Computed values

| formula | theory | remark | harmonic Gibbs free energy of adsorption at 10 Pa and 200 °C [eV] | harmonic Gibbs free energy of adsorption at 10 Pa and 300 °C [eV] | harmonic Gibbs free energy of adsorption at 10 Pa and 400 °C [eV] |
|---|---|---|---|---|---|
| NH3 adsorbed on RuAl(110) exposing both Al and Ru atoms | rev-vdW-DF2 | this method missed its lab check on binding energies | 0.05 | 0.27 | 0.48 |